First-principles data

| compound | space group | functional | result |
|---|---|---|---|
| Rb2MnTeO6 | P-31c | HSE06 hybrid DFT | maximum absolute site-projected moment within Mn spheres 2.70 Bohr magnetons |
| rhombohedral Sc4Co2CuZn | R-3m, no. 166 | r2SCAN meta-GGA | average QTAIM charge of Sc 1.45 e; average QTAIM charge of Co -1.52 e; average QTAIM charge of Cu -1.47 e; average QTAIM charge of Zn -1.28 e |
| monoclinic C3H9Br3P2 | P21/c, no. 14 | r2SCAN+rVV10 | second-order elastic constant C44 6.2 GPa; second-order elastic constant C55 3.3 GPa; second-order elastic constant C66 2.9 GPa; second-order elastic constant C15 2.3 GPa; second-order elastic constant C25 -1.9 GPa; second-order elastic constant C35 2.1 GPa |
| tetragonal La2Pt3ZnSi4 | P-4m2, no. 115 | r2SCAN meta-GGA | second-order elastic constant C11 229 GPa; second-order elastic constant C12 76.1 GPa; second-order elastic constant C13 108 GPa; second-order elastic constant C33 213 GPa; second-order elastic constant C44 78.0 GPa; second-order elastic constant C66 46.6 GPa |